Calculated properties

r²SCAN+rVV10 gives Sr4Se3S in P2/c an electron mass (at 5° from [101]) of 0.39 m_e and an electron mass (across that direction) of 0.40 m_e. r²SCAN+rVV10 predicts that CsLi2Br3 in Pbcn has an electron mass (along b) of 0.36 m_e, an electron mass (along a) of 0.36 m_e and an electron mass (along c) of 0.38 m_e. r²SCAN+U+rVV10 gives tetragonal FeHgCs2Br6 in I4/mmm, tetragonal an electron mass (in the ab plane) of 0.52 m_e and an electron mass (along c) of 1.1 m_e. r²SCAN+rVV10 gives Pb5SnS6 in C2/m an electron mass (along [101]) of 0.17 m_e, an electron mass (along [10−1]) of 0.17 m_e and an electron mass (along b) of 0.18 m_e. r2SCAN predicts that trigonal TlTaAs2O8 in P-3m1, trigonal has an electron mass (in the ab plane) of 0.58 m_e. r²SCAN+U predicts that tetragonal UMn2CeO8 in I-4, tetragonal has an electron mass (in the ab plane) of 3.4 m_e and an electron mass (along c) of 19 m_e. r²SCAN+U+rVV10 predicts that KAgMoBr6 in C2/c has an electron mass (along b) of 3.0 m_e and an electron mass (along [101]) of 8.7 m_e. r²SCAN+U gives monoclinic SnFeF4 in C2/c, monoclinic an electron mass (along c) of 0.38 m_e, an electron mass (along b) of 1.5 m_e and an electron mass (normal to the bc plane) of 14 m_e. r2SCAN gives monoclinic CeK2O3 in C2/m, monoclinic an electron mass (along a) of 37 m_e and an electron mass (along b) of 37 m_e. r²SCAN+U gives Na2CoSi4O10 in P-1 an electron mass (at 15° from [110]) of 1.8 m_e, an electron mass (at 24° from [101]) of 2.2 m_e and an electron mass (at 9° from [011]) of 2.8 m_e. r²SCAN+rVV10 gives C2H4K2N2O5 in P21/c an electron mass (along b) of 9.1 m_e, an electron mass (at 17° from c) of 9.6 m_e and an electron mass (at 17° from the normal to the bc plane) of 22 m_e. r2SCAN predicts that orthorhombic Cu3Ba2O5 in Cmmm, orthorhombic has an electron mass (along a) of 1.5 m_e and an electron mass (along b) of 11 m_e. r²SCAN+U predicts that tetragonal SnMnMg30O32 in P4/mmm, tetragonal has an electron mass (in the ab plane) of 0.64 m_e and an electron mass (along c) of 0.57 m_e. r²SCAN+U predicts that trigonal VCrNaCl6 in P-31c, trigonal has an electron mass (in the ab plane) of 18 m_e and an electron mass (along c) of 16 m_e. r²SCAN+U+rVV10 predicts that hexagonal MoBr3 (molybdenum(III) bromide) in P63/mcm, hexagonal has an electron mass (in the ab plane) of 4.1 m_e and an electron mass (along c) of 1.0 m_e. r²SCAN+U gives KMnClF2 in P4/mmm an electron mass (in the ab plane) of 0.56 m_e and an electron mass (along c) of 0.38 m_e. r²SCAN+rVV10 gives rhombohedral NbHSeS in R3m, rhombohedral an electron mass (in the ab plane) of 0.74 m_e and an electron mass (along c) of 0.63 m_e. r2SCAN gives monoclinic Sc5RbS8 in C2/m, monoclinic an electron mass (along b) of 0.80 m_e, an electron mass (at 2° from a) of 1.4 m_e and an electron mass (at 2° from the normal to the ab plane) of 4.3 m_e. r2SCAN predicts that monoclinic PbCdRbCs in P21/m, monoclinic has an electron mass (along b) of 0.42 m_e, an electron mass (at 7° from [10−1]) of 0.61 m_e and an electron mass (at 3° from [101]) of 1.1 m_e. r²SCAN+U+rVV10 predicts that rhombohedral MnBeK2Cl6 in R32, rhombohedral has an electron mass (in the ab plane) of 2.3 m_e and an electron mass (along c) of 1.4 m_e. r2SCAN gives tetragonal Sn2TiO6 in P42/mnm, tetragonal an electron mass (in the ab plane) of 1.8 m_e and an electron mass (along c) of 0.60 m_e. r²SCAN+rVV10 predicts that trigonal Sc2CF2 in P-3m1, trigonal has an electron mass (in the ab plane) of 0.52 m_e and an electron mass (along c) of 1.5 m_e. r2SCAN gives monoclinic PtPdSc2Sb2 in Pm, monoclinic an electron mass (at 15° from the normal to the bc plane) of 0.72 m_e, an electron mass (along b) of 1.3 m_e and an electron mass (at 15° from c) of 1.4 m_e. r²SCAN+rVV10 predicts that orthorhombic InMgCl3 in Pnma, orthorhombic has an electron mass (along b) of 0.21 m_e, an electron mass (along a) of 0.60 m_e and an electron mass (along c) of 29 m_e. r²SCAN+rVV10 gives triclinic C12H8IN3 in P-1, triclinic an electron mass (at 21° from a) of 5.4 m_e, an electron mass (at 6° from [111]) of 7.2 m_e and an electron mass (at 19° from b) of 12 m_e. r²SCAN+rVV10 gives tetragonal OsOCl3 in P42/mnm, tetragonal an electron mass (in the ab plane) of 10 m_e. r2SCAN gives orthorhombic Ti2Zn2BaO7 in Imm2, orthorhombic an electron mass (along a) of 1.4 m_e, an electron mass (along b) of 17 m_e and an electron mass (along c) of 38 m_e. r²SCAN+rVV10 gives monoclinic InTl2NaCl4 in P2/m, monoclinic an electron mass (at 4° from [10−1]) of 0.39 m_e, an electron mass (along b) of 0.57 m_e and an electron mass (at 3° from [101]) of 0.58 m_e. r²SCAN+rVV10 predicts that triclinic C15H16AgN3O3S in P-1, triclinic has an electron mass (at 10° from b) of 1.9 m_e, an electron mass (at 8° from the normal to the ab plane) of 5.0 m_e and an electron mass (at 16° from the normal to the bc plane) of 10 m_e. r²SCAN+rVV10 predicts that triclinic Bi2Se4Cl7 in P-1, triclinic has an electron mass (at 9° from a) of 1.5 m_e and an electron mass (at 14° from c) of 6.1 m_e. r2SCAN gives monoclinic ErSbO4 in P21/c, monoclinic an electron mass (along b) of 0.45 m_e, an electron mass (at 2° from the normal to the ab plane) of 0.51 m_e and an electron mass (at 2° from a) of 0.57 m_e. r²SCAN+rVV10 predicts that monoclinic Rh2TeSeBr2 in Cm, monoclinic has an electron mass (at 13° from c) of 0.29 m_e, an electron mass (along b) of 0.57 m_e and an electron mass (at 13° from the normal to the bc plane) of 1.1 m_e.